Relaxed structures from a DFT study of these cases:
- (cyclopentadienyl)tris(dimethylamido)hafnium adsorbed on a full inhibitor layer of isopropanol (bound by iPrOH → C3H7O* + ½ H2; 3.4 per nm²) on bare Cu(111)
- the reaction HfCp(NMe2)3 → C11H22HfN3* + H* (by C-H scission; HfCp(NMe2)3 = (cyclopentadienyl)tris(dimethylamido)hafnium) at a full inhibitor layer of isopropanol (bound by iPrOH → C3H7O* + ½ H2; 3.4 per nm²) on bare Cu(111)
- the reaction [C3H7O]* + HfCp(NMe2)3 → NMe2* + [C3H7O]Hf(C5H5)(NMe2)2 (HfCp(NMe2)3 = (cyclopentadienyl)tris(dimethylamido)hafnium) at a full inhibitor layer of isopropanol (bound by iPrOH → C3H7O* + ½ H2; 3.4 per nm²) on bare Cu(111)
- the reaction HfCp(NMe2)3 → Hf(C5H5)(NMe2)2* + NMe2* (HfCp(NMe2)3 = (cyclopentadienyl)tris(dimethylamido)hafnium) at a full inhibitor layer of isopropanol (bound by iPrOH → C3H7O* + ½ H2; 3.4 per nm²) on bare Cu(111)
- (cyclopentadienyl)tris(dimethylamido)hafnium adsorbed on a full inhibitor layer of isopropanol (bound by iPrOH → C3H7O* + ½ H2; 3.4 per nm²), less one molecule per cell, on bare Cu(111)
- the reaction [C3H7O]* + HfCp(NMe2)3 → NMe2* + [C3H7O]Hf(C5H5)(NMe2)2 (HfCp(NMe2)3 = (cyclopentadienyl)tris(dimethylamido)hafnium) at a full inhibitor layer of isopropanol (bound by iPrOH → C3H7O* + ½ H2; 3.4 per nm²), less one molecule per cell, on bare Cu(111)
- the reaction HfCp(NMe2)3 → Hf(C5H5)(NMe2)2* + NMe2* (HfCp(NMe2)3 = (cyclopentadienyl)tris(dimethylamido)hafnium) at a full inhibitor layer of isopropanol (bound by iPrOH → C3H7O* + ½ H2; 3.4 per nm²), less one molecule per cell, on bare Cu(111)

They can include metastable forms and reference structures, such as a clean host or a free molecule. Learned potentials proposed many of the starting structures, and made any amorphous part.

A slab (C23Cu108H51HfN3O4), relaxed in r2SCAN+rVV10 with the first 54 atoms held:
190
Lattice="13.0813 0 0 -6.5407 11.3288 0 0 0 27.5" pbc="T T F"
Cu 2.907 0 6
Cu 7.267 0 6
Cu 11.628 0 6
Cu 0.727 1.259 6
Cu 5.087 1.259 6
Cu 9.448 1.259 6
Cu -1.454 2.518 6
Cu 2.907 2.518 6
Cu 7.267 2.518 6
Cu 0.727 3.776 6
Cu 5.087 3.776 6
Cu 9.448 3.776 6
Cu -1.454 5.035 6
Cu 2.907 5.035 6
Cu 7.267 5.035 6
Cu -3.634 6.294 6
Cu 0.727 6.294 6
Cu 5.087 6.294 6
Cu -1.454 7.553 6
Cu 2.907 7.553 6
Cu 7.267 7.553 6
Cu -3.634 8.811 6
Cu 0.727 8.811 6
Cu 5.087 8.811 6
Cu -5.814 10.07 6
Cu -1.453 10.07 6
Cu 2.907 10.07 6
Cu 1.454 0 8.055
Cu 5.814 0 8.055
Cu 10.174 0 8.055
Cu -0.727 1.259 8.055
Cu 3.634 1.259 8.055
Cu 7.994 1.259 8.055
Cu 1.454 2.518 8.055
Cu 5.814 2.518 8.055
Cu 10.174 2.518 8.055
Cu -0.727 3.776 8.055
Cu 3.634 3.776 8.055
Cu 7.994 3.776 8.055
Cu -2.907 5.035 8.055
Cu 1.454 5.035 8.055
Cu 5.814 5.035 8.055
Cu -0.727 6.294 8.055
Cu 3.634 6.294 8.055
Cu 7.994 6.294 8.055
Cu -2.907 7.553 8.055
Cu 1.454 7.553 8.055
Cu 5.814 7.553 8.055
Cu -5.087 8.811 8.055
Cu -0.727 8.811 8.055
Cu 3.634 8.811 8.055
Cu -2.907 10.07 8.055
Cu 1.454 10.07 8.055
Cu 5.814 10.07 8.055
Cu 2.168 1.247 10.075
Cu 6.528 1.237 10.113
Cu 10.905 1.229 10.106
Cu -0.004 2.527 10.117
Cu 4.362 2.485 10.107
Cu 8.713 2.506 10.076
Cu 2.165 3.774 10.102
Cu 6.545 3.781 10.108
Cu 10.892 3.765 10.079
Cu 0.001 5.024 10.115
Cu 4.335 5.019 10.092
Cu 8.709 5.032 10.122
Cu -2.208 6.279 10.11
Cu 2.167 6.272 10.103
Cu 6.542 6.278 10.091
Cu 0.004 7.523 10.107
Cu 8.712 7.529 10.091
Cu 4.364 7.56 10.11
Cu -2.173 8.811 10.095
Cu 2.174 8.801 10.076
Cu 6.531 8.798 10.135
Cu -4.387 10.055 10.106
Cu -0.011 10.069 10.104
Cu 4.363 10.062 10.106
Cu -2.174 11.315 10.101
Cu 2.151 11.318 10.116
Cu 6.523 11.31 10.099
Cu 2.879 0 12.093
Cu 0.728 1.262 12.101
Cu 9.437 1.252 12.119
Cu 2.901 2.48 12.097
Cu 7.279 2.509 12.106
Cu 11.601 2.509 12.134
Cu 9.452 3.727 12.11
Cu 5.079 3.755 12.114
Cu -1.486 5.005 12.111
Cu 5.059 6.27 12.086
Cu -1.456 7.526 12.117
Cu 2.893 7.561 12.104
Cu 7.243 7.566 12.114
Cu -3.625 8.803 12.086
Cu 0.734 8.78 12.1
Cu 2.87 10.052 12.105
Cu 11.585 0.046 12.174
Cu 5.05 1.308 12.19
Cu 0.679 3.703 12.199
Cu 2.975 5.016 12.154
Cu 7.219 4.952 12.196
Cu -3.566 6.278 12.203
Cu 0.683 6.332 12.195
Cu 5.021 8.744 12.203
Cu -1.496 9.98 12.154
Cu -5.751 10.075 12.185
Cu 0.779 11.319 12.211
O 1.5 5.016 13.488
O 7.963 6.304 13.494
O 5.813 10.058 13.514
O -0.799 11.269 13.482
H -1.578 3.324 14.599
H 5.844 7.245 14.733
H -0.136 0.96 14.805
H 7.382 3.701 14.838
H 8.06 8.642 14.758
H -2.904 10.291 14.845
H 10.49 0.038 14.882
H 3.644 0.738 14.892
H 9.027 1.622 14.869
H 3.417 3.798 14.942
C 1.651 5.034 14.913
H 3.343 6.367 14.899
C 7.855 6.504 14.907
C 5.772 10.238 14.935
C -0.937 11.17 14.909
H 1.895 2.892 14.999
H 5.939 5.511 15.044
H -2.015 5.736 15.048
H 1.772 7.187 14.987
H -3.493 7.783 14.972
H -0.675 9.031 14.959
H -5.35 11.139 15.023
H 3.708 9.626 15.085
H 0.836 9.955 15.075
C 0.164 0.041 15.321
H 6.078 0.731 15.33
H 0.639 5.016 15.33
C 2.339 6.318 15.335
C 6.388 6.476 15.295
C 8.54 7.806 15.277
C -2.407 11.167 15.277
C 2.402 3.794 15.356
H 8.382 5.672 15.395
H 6.133 9.308 15.392
C -0.212 9.927 15.389
C 4.341 10.471 15.373
C 7.451 2.977 15.639
C 8.328 1.869 15.657
C -1.56 3.191 15.699
H 11.212 2.162 15.912
H -0.51 3.277 16.021
C -2.02 5.503 16.129
H 0.142 0.222 16.399
H 2.469 3.746 16.447
N 10.668 4.139 16.378
H 2.427 6.371 16.423
H 6.257 6.662 16.363
H -4.59 7.984 16.355
H -2.533 11.141 16.363
H -1.004 5.706 16.503
H -0.248 9.854 16.479
H 4.284 10.607 16.457
H -2.703 6.193 16.624
C 6.696 2.954 16.832
C 8.111 1.156 16.862
H 5.927 3.66 17.106
H 8.628 0.259 17.167
Hf 9.173 3.334 17.496
C 7.097 1.826 17.587
H 6.485 5.283 18.277
H -0.988 3.283 18.383
N 8.545 4.977 18.538
H 6.701 1.537 18.55
H 7.411 6.754 18.608
H -0.745 1.577 18.798
N 10.32 2.228 18.805
C 7.324 5.681 18.843
C -1.348 2.473 19.02
H -2.497 5.031 19.113
H -3.302 6.602 19.108
C 9.637 5.532 19.328
H 10.413 0.201 19.418
H 8.817 0.959 19.565
C 9.888 1.141 19.658
H 7.075 5.613 19.913
H -1.138 2.745 20.067
H 9.449 5.436 20.408
H 10.093 1.356 20.717

A slab (C23Cu108H51HfN3O4), relaxed in r2SCAN+rVV10 with the first 54 atoms held:
190
Lattice="13.0813 0 0 -6.5407 11.3288 0 0 0 27.5" pbc="T T F"
Cu 2.907 0 6
Cu 7.267 0 6
Cu 11.628 0 6
Cu 0.727 1.259 6
Cu 5.087 1.259 6
Cu 9.448 1.259 6
Cu -1.454 2.518 6
Cu 2.907 2.518 6
Cu 7.267 2.518 6
Cu 0.727 3.776 6
Cu 5.087 3.776 6
Cu 9.448 3.776 6
Cu -1.454 5.035 6
Cu 2.907 5.035 6
Cu 7.267 5.035 6
Cu -3.634 6.294 6
Cu 0.727 6.294 6
Cu 5.087 6.294 6
Cu -1.454 7.553 6
Cu 2.907 7.553 6
Cu 7.267 7.553 6
Cu -3.634 8.811 6
Cu 0.727 8.811 6
Cu 5.087 8.811 6
Cu -5.814 10.07 6
Cu -1.453 10.07 6
Cu 2.907 10.07 6
Cu 1.454 0 8.055
Cu 5.814 0 8.055
Cu 10.174 0 8.055
Cu -0.727 1.259 8.055
Cu 3.634 1.259 8.055
Cu 7.994 1.259 8.055
Cu 1.454 2.518 8.055
Cu 5.814 2.518 8.055
Cu 10.174 2.518 8.055
Cu -0.727 3.776 8.055
Cu 3.634 3.776 8.055
Cu 7.994 3.776 8.055
Cu -2.907 5.035 8.055
Cu 1.454 5.035 8.055
Cu 5.814 5.035 8.055
Cu -0.727 6.294 8.055
Cu 3.634 6.294 8.055
Cu 7.994 6.294 8.055
Cu -2.907 7.553 8.055
Cu 1.454 7.553 8.055
Cu 5.814 7.553 8.055
Cu -5.087 8.811 8.055
Cu -0.727 8.811 8.055
Cu 3.634 8.811 8.055
Cu -2.907 10.07 8.055
Cu 1.454 10.07 8.055
Cu 5.814 10.07 8.055
Cu 2.176 1.245 10.048
Cu 6.527 1.242 10.099
Cu 10.906 1.231 10.09
Cu 0.013 2.521 10.116
Cu 4.356 2.482 10.117
Cu 8.72 2.515 10.073
Cu -2.181 3.777 10.081
Cu 2.171 3.763 10.108
Cu 6.545 3.787 10.101
Cu 4.335 5.02 10.088
Cu 8.71 5.038 10.121
Cu -2.198 6.26 10.144
Cu 2.157 6.266 10.099
Cu 6.541 6.283 10.084
Cu -0.002 7.516 10.115
Cu 8.724 7.529 10.088
Cu 4.361 7.559 10.104
Cu -2.169 8.807 10.107
Cu 2.169 8.799 10.072
Cu 6.534 8.801 10.128
Cu -4.387 10.066 10.119
Cu -0.017 10.069 10.103
Cu 4.363 10.062 10.093
Cu -2.183 11.314 10.124
Cu 2.151 11.317 10.102
Cu 6.534 11.317 10.112
Cu -0.025 5.024 10.156
Cu 0.741 1.262 12.141
Cu 9.439 1.254 12.095
Cu 2.918 2.469 12.138
Cu 7.285 2.526 12.088
Cu 11.617 2.486 12.079
Cu 9.45 3.736 12.099
Cu 5.085 3.761 12.108
Cu 2.975 5.01 12.141
Cu 5.06 6.272 12.078
Cu -1.455 7.524 12.133
Cu 2.889 7.557 12.088
Cu 7.238 7.569 12.097
Cu -3.626 8.815 12.085
Cu 0.729 8.783 12.097
Cu 2.871 10.051 12.086
Cu -3.666 11.324 12.143
Cu 11.582 0.046 12.159
Cu 5.088 1.309 12.189
Cu 0.714 3.721 12.172
Cu 7.219 4.976 12.196
Cu -3.589 6.3 12.198
Cu 0.693 6.332 12.207
Cu 5.021 8.744 12.18
Cu -1.494 9.99 12.192
Cu -5.786 10.06 12.202
Cu 0.793 11.325 12.177
Cu -1.528 4.969 12.31
H 2.169 1.244 13.113
O 1.547 5.043 13.537
O 7.948 6.36 13.523
O 5.708 10.063 13.538
O -0.72 11.298 13.494
C -1.611 4.249 14.312
H -0.515 4.304 14.298
H 11.166 3.198 14.362
H -2.051 6.893 14.433
H 7.857 3.703 14.471
H 7.745 8.808 14.628
H 3.434 6.548 14.722
H 5.73 7.242 14.708
H 3.369 10.742 14.716
H 9.515 1.634 14.767
H 3.667 3.981 14.843
H 3.654 9.001 14.836
H 11.957 1.02 14.899
C 1.84 5.122 14.936
C 7.791 6.672 14.909
H 1.834 7.279 14.941
H -3.72 8.155 14.87
C 5.446 10.195 14.941
C -0.689 11.281 14.93
H 5.966 5.524 15.045
H -0.616 9.135 15.044
H 0.976 9.913 14.984
H 4.002 1.047 15.097
H 2.211 3.002 15.085
H -2.728 10.615 15.111
H 0.468 0.328 15.237
H 6.461 0.809 15.246
C 8.322 8.067 15.189
C 3.971 9.975 15.216
N -2.195 5.006 15.34
C 2.482 6.457 15.257
C 6.329 6.527 15.286
C 12.479 0.215 15.427
C 8.036 3.168 15.396
C 2.698 3.943 15.354
C -1.772 6.382 15.379
C -0.035 9.995 15.395
C 4.44 0.114 15.459
H 0.884 5.065 15.473
H 8.392 5.947 15.475
H -0.679 6.476 15.455
H 6.01 9.408 15.455
C 8.922 2.078 15.558
H -2.233 6.908 16.215
H -0.03 3.42 16.347
H 2.673 6.552 16.33
H 8.264 8.302 16.256
H 3.764 10.013 16.29
H 2.869 3.952 16.434
H 6.171 6.72 16.351
H 12.293 0.331 16.498
H 0.026 9.959 16.486
H 4.438 0.125 16.552
C 7.451 3.44 16.651
H 6.72 4.208 16.849
C 8.872 1.666 16.915
Hf 9.959 3.94 16.866
H 9.444 0.861 17.351
C -0.126 3.115 17.389
H 0.341 2.123 17.484
C 7.962 2.508 17.59
N -1.512 3.093 17.793
H 0.471 3.809 18.006
N 9.476 5.397 18.215
H 7.383 5.411 18.41
H -1.517 5.698 18.385
H 8.146 7.002 18.547
H 7.708 2.464 18.64
H -2.492 7.161 18.599
C 8.261 5.932 18.784
C -2.455 6.078 18.797
H 11.732 1.414 19.078
C 11.408 2.467 19.088
H 10.363 2.493 19.411
H -1.081 2.981 19.86
H -2.421 5.945 19.888
H 8.264 5.851 19.882

A slab (C23Cu108H51HfN3O4), relaxed in r2SCAN+rVV10 with the first 54 atoms held:
190
Lattice="13.0813 0 0 -6.5407 11.3288 0 0 0 27.5" pbc="T T F"
Cu 2.907 0 6
Cu 7.267 0 6
Cu 11.628 0 6
Cu 0.727 1.259 6
Cu 5.087 1.259 6
Cu 9.448 1.259 6
Cu -1.454 2.518 6
Cu 2.907 2.518 6
Cu 7.267 2.518 6
Cu 0.727 3.776 6
Cu 5.087 3.776 6
Cu 9.448 3.776 6
Cu -1.454 5.035 6
Cu 2.907 5.035 6
Cu 7.267 5.035 6
Cu -3.634 6.294 6
Cu 0.727 6.294 6
Cu 5.087 6.294 6
Cu -1.454 7.553 6
Cu 2.907 7.553 6
Cu 7.267 7.553 6
Cu -3.634 8.811 6
Cu 0.727 8.811 6
Cu 5.087 8.811 6
Cu -5.814 10.07 6
Cu -1.453 10.07 6
Cu 2.907 10.07 6
Cu 1.454 0 8.055
Cu 5.814 0 8.055
Cu 10.174 0 8.055
Cu -0.727 1.259 8.055
Cu 3.634 1.259 8.055
Cu 7.994 1.259 8.055
Cu 1.454 2.518 8.055
Cu 5.814 2.518 8.055
Cu 10.174 2.518 8.055
Cu -0.727 3.776 8.055
Cu 3.634 3.776 8.055
Cu 7.994 3.776 8.055
Cu -2.907 5.035 8.055
Cu 1.454 5.035 8.055
Cu 5.814 5.035 8.055
Cu -0.727 6.294 8.055
Cu 3.634 6.294 8.055
Cu 7.994 6.294 8.055
Cu -2.907 7.553 8.055
Cu 1.454 7.553 8.055
Cu 5.814 7.553 8.055
Cu -5.087 8.811 8.055
Cu -0.727 8.811 8.055
Cu 3.634 8.811 8.055
Cu -2.907 10.07 8.055
Cu 1.454 10.07 8.055
Cu 5.814 10.07 8.055
Cu 2.164 1.239 10.076
Cu 6.52 1.238 10.099
Cu 10.904 1.228 10.093
Cu 0.011 2.525 10.114
Cu 4.356 2.484 10.101
Cu 8.715 2.502 10.067
Cu -2.175 3.776 10.11
Cu 2.159 3.768 10.102
Cu 6.543 3.778 10.101
Cu 4.338 5.021 10.084
Cu 8.714 5.028 10.11
Cu -2.196 6.257 10.134
Cu 2.158 6.268 10.088
Cu 6.553 6.277 10.102
Cu 0.004 7.515 10.095
Cu 8.713 7.528 10.098
Cu 4.364 7.554 10.092
Cu -2.18 8.811 10.099
Cu 2.178 8.811 10.076
Cu 6.529 8.78 10.146
Cu -4.376 10.056 10.073
Cu -0.02 10.067 10.1
Cu 4.369 10.065 10.108
Cu -2.184 11.313 10.116
Cu 2.157 11.311 10.113
Cu 6.51 11.316 10.111
Cu -0.024 5.017 10.184
Cu 0.722 1.231 12.147
Cu 9.443 1.277 12.098
Cu 2.895 2.463 12.093
Cu 7.272 2.504 12.099
Cu 11.633 2.48 12.103
Cu 9.436 3.715 12.092
Cu 5.078 3.75 12.095
Cu 2.963 5.013 12.115
Cu 5.067 6.272 12.082
Cu 2.903 7.537 12.063
Cu -1.448 7.559 12.082
Cu -3.643 8.822 12.094
Cu 0.733 8.781 12.085
Cu 2.868 10.049 12.108
Cu -5.804 10.069 12.12
Cu -3.686 11.313 12.113
Cu 7.317 -0.001 12.164
Cu 11.644 0.033 12.235
Cu 5.039 1.296 12.187
Cu 0.714 3.685 12.228
Cu 7.223 4.943 12.178
Cu -3.601 6.3 12.156
Cu 0.709 6.336 12.203
Cu 7.234 7.593 12.193
Cu 5.077 8.754 12.209
Cu -1.498 9.998 12.181
Cu -1.494 5.002 12.294
O 7.982 6.235 13.506
O -0.729 11.298 13.51
O 1.566 5.028 13.567
O 4.262 10.041 13.574
N -1.829 5.106 14.237
H -1.876 7.192 14.366
H 8.986 0.293 14.58
H 11.055 3.061 14.551
H 3.99 4.355 14.6
H 3.261 6.794 14.653
H 2.844 9.178 14.768
H 2.795 3.083 14.884
C 1.991 5.087 14.92
C 7.979 6.196 14.929
C 3.68 9.886 14.866
C -0.714 11.278 14.933
H 7.041 1.732 15.042
C -1.675 3.988 15.024
H 6.573 4.562 15.032
H 5.831 6.166 15.036
C -1.55 6.325 14.954
H 3.682 0.017 15.086
H 1.339 1.252 15.114
H 5.301 2.024 15.142
H 1.601 7.208 15.091
H -3.958 8.02 15.069
H 7.377 8.25 15.146
H -2.19 9.712 15.053
C 3.103 4.089 15.185
H 8.819 5.55 15.231
H -0.475 6.465 15.155
H 0.103 10.605 15.24
H -0.536 3.765 15.266
C 2.412 6.499 15.281
C 3.117 11.211 15.341
C 6.677 5.582 15.412
H 5.059 8.338 15.424
C -2.032 10.721 15.441
H 10.453 0.609 15.526
C 6.104 1.348 15.455
H 1.126 4.811 15.548
C 8.196 7.6 15.465
H -0.361 1.274 15.568
C 4.707 9.295 15.812
H -2.082 6.354 15.922
H 5.566 9.964 15.901
C 0.654 1.112 15.96
H -2.216 4.101 16.027
H 3.377 4.077 16.244
H 0.707 0.062 16.278
H 2.719 6.571 16.329
H 2.543 11.076 16.264
H 6.168 1.355 16.547
H 6.631 5.562 16.506
H -2.052 10.69 16.535
H 8.245 7.603 16.559
H 4.28 9.133 16.806
H 3.041 1.74 16.887
N 0.962 2.017 17.071
H 0.23 6.383 17.232
Hf -0.581 3.269 17.288
H 8.947 1.756 17.504
C 2.249 1.703 17.644
H 9.507 3.423 17.63
N 11.028 1.963 17.781
C 9.667 2.411 18.012
C 0.063 5.617 17.972
H 3.968 11.261 18.009
H 12.238 0.283 18.149
H 2.248 0.686 18.06
H 2.085 4.738 18.231
C 11.241 0.658 18.38
H 2.504 2.4 18.441
H -2.124 5.79 18.388
C 1.043 4.759 18.511
C -1.181 5.301 18.583
H 9.416 2.414 19.084
C 0.411 3.904 19.448
H 11.134 0.701 19.475
C -0.961 4.253 19.505
H 0.886 3.121 20.02
H -1.711 3.78 20.122

A slab (C23Cu108H51HfN3O4), relaxed in r2SCAN+rVV10 with the first 54 atoms held:
190
Lattice="13.0813 0 0 -6.5407 11.3288 0 0 0 27.5" pbc="T T F"
Cu 2.907 0 6
Cu 7.267 0 6
Cu 11.628 0 6
Cu 0.727 1.259 6
Cu 5.087 1.259 6
Cu 9.448 1.259 6
Cu -1.454 2.518 6
Cu 2.907 2.518 6
Cu 7.267 2.518 6
Cu 0.727 3.776 6
Cu 5.087 3.776 6
Cu 9.448 3.776 6
Cu -1.454 5.035 6
Cu 2.907 5.035 6
Cu 7.267 5.035 6
Cu -3.634 6.294 6
Cu 0.727 6.294 6
Cu 5.087 6.294 6
Cu -1.454 7.553 6
Cu 2.907 7.553 6
Cu 7.267 7.553 6
Cu -3.634 8.811 6
Cu 0.727 8.811 6
Cu 5.087 8.811 6
Cu -5.814 10.07 6
Cu -1.453 10.07 6
Cu 2.907 10.07 6
Cu 1.454 0 8.055
Cu 5.814 0 8.055
Cu 10.174 0 8.055
Cu -0.727 1.259 8.055
Cu 3.634 1.259 8.055
Cu 7.994 1.259 8.055
Cu 1.454 2.518 8.055
Cu 5.814 2.518 8.055
Cu 10.174 2.518 8.055
Cu -0.727 3.776 8.055
Cu 3.634 3.776 8.055
Cu 7.994 3.776 8.055
Cu -2.907 5.035 8.055
Cu 1.454 5.035 8.055
Cu 5.814 5.035 8.055
Cu -0.727 6.294 8.055
Cu 3.634 6.294 8.055
Cu 7.994 6.294 8.055
Cu -2.907 7.553 8.055
Cu 1.454 7.553 8.055
Cu 5.814 7.553 8.055
Cu -5.087 8.811 8.055
Cu -0.727 8.811 8.055
Cu 3.634 8.811 8.055
Cu -2.907 10.07 8.055
Cu 1.454 10.07 8.055
Cu 5.814 10.07 8.055
Cu 6.532 1.249 10.112
Cu 10.902 1.237 10.106
Cu 2.18 1.255 10.099
Cu -0.004 2.52 10.112
Cu 4.344 2.478 10.121
Cu 8.701 2.51 10.101
Cu 2.171 3.76 10.114
Cu 6.54 3.751 10.092
Cu 10.889 3.771 10.074
Cu -0.003 5.006 10.109
Cu 4.336 5.019 10.081
Cu 8.721 5.021 10.079
Cu -2.17 6.308 10.126
Cu 2.175 6.271 10.089
Cu 6.53 6.276 10.069
Cu -0.025 7.544 10.095
Cu 8.714 7.533 10.073
Cu 4.367 7.558 10.105
Cu -2.175 8.804 10.128
Cu 2.178 8.798 10.062
Cu 6.527 8.808 10.11
Cu -4.387 10.061 10.096
Cu -0.024 10.072 10.143
Cu 4.366 10.062 10.105
Cu 2.155 11.323 10.106
Cu 6.527 11.313 10.102
Cu -2.163 11.289 10.152
Cu 0.707 1.252 12.092
Cu 9.452 1.27 12.11
Cu 11.599 2.532 12.133
Cu 5.096 3.783 12.067
Cu 9.451 3.777 12.124
Cu -1.481 5.019 12.129
Cu 7.261 5.03 12.11
Cu 2.926 5.084 12.149
Cu 0.703 6.289 12.085
Cu 5.092 6.266 12.11
Cu 9.424 6.263 12.106
Cu 2.896 7.532 12.106
Cu 7.256 7.492 12.094
Cu -3.715 8.775 12.064
Cu 0.784 8.78 12.069
Cu 2.883 10.055 12.088
Cu -3.657 11.298 12.113
Cu 11.571 0.064 12.185
Cu 5.028 1.209 12.186
Cu 2.905 2.448 12.189
Cu 7.299 2.564 12.176
Cu 0.657 3.764 12.216
Cu 5.035 8.714 12.176
Cu -5.78 10.067 12.186
Cu 0.743 11.278 12.195
Cu -1.483 7.504 12.267
Cu -1.487 9.986 12.327
O 6.53 1.303 13.526
O 2.243 3.819 13.514
O 5.751 10.034 13.476
N -1.466 8.688 13.892
H 0.647 8.645 14.2
H -3.574 8.696 14.205
H 8.547 5.307 14.628
H 6.923 4.624 14.775
H 4.136 5.202 14.811
H -0.625 5.567 14.783
C -0.295 8.533 14.758
C -2.637 8.57 14.767
H 4.485 3.468 14.9
C 2.386 3.945 14.931
C 5.689 10.016 14.909
H 8.69 1.272 15.009
C 6.54 1.361 14.956
H 3.931 8.763 14.95
H 3.602 10.504 14.962
H 0.682 0.177 15.074
H 12.115 0.827 15.084
H 4.408 1.156 15.124
H -1.255 10.963 15.102
H 2.464 1.819 15.214
H 6.498 2.42 15.238
H 1.754 4.787 15.237
H -2.183 4.869 15.219
H -0.291 7.549 15.237
H 6.348 9.208 15.241
H 1.348 11.033 15.186
H 0.843 2.502 15.322
C 3.829 4.26 15.276
C 7.869 4.778 15.306
H -2.671 7.589 15.263
C 4.268 9.726 15.346
C 12.749 0.005 15.438
C 5.309 0.656 15.483
C 7.835 0.761 15.464
H 8.308 3.802 15.53
H -0.693 3.955 15.5
H 7.719 7.483 15.533
C 1.889 2.672 15.582
C -1.143 4.961 15.551
H -2.625 9.342 15.552
H -0.289 9.282 15.563
H 6.084 6.841 15.762
C 7.064 6.957 16.233
H 3.965 4.341 16.359
H 4.191 9.706 16.436
H 12.759 0.014 16.531
H 5.292 0.638 16.576
H 7.913 0.841 16.552
C 7.67 5.605 16.562
H 0.856 6.404 16.629
H 1.981 2.714 16.67
H 10.059 2.402 16.768
N -1.07 5.558 16.866
H 6.955 7.564 17.134
O 8.909 5.787 17.198
H 6.997 5.068 17.251
C 0.287 5.763 17.32
H 0.852 4.819 17.412
C 10.225 2.725 17.786
H -0.635 2.745 17.927
H -2.518 7.867 18.015
Hf -2.614 5.181 18.165
H 0.285 6.248 18.3
C -1.594 2.906 18.398
H 8.159 3.044 18.559
C 9.225 3.061 18.732
C -2.344 7.885 19.097
H -1.412 8.445 19.263
N -2.256 6.536 19.638
H -3.167 8.455 19.553
C -1.812 3.37 19.715
C 9.869 3.463 19.923
H -1.044 3.615 20.434
H 9.381 3.797 20.826
C -2.016 6.56 21.058
H -1.07 7.069 21.299
H -1.965 5.55 21.463
H -2.812 7.099 21.595
